Simulation summary

## Ru substituting for Al at the Σ5 (310)[001] symmetric tilt grain boundary in IrAl with the CsCl structure, one solute atom per 0.85 nm²
RPBE results
remark: not checked against measurements
segregation energy at the most stable site, relative to a substitutional site in bulk IrAl (negative = favorable segregation): -1.29 eV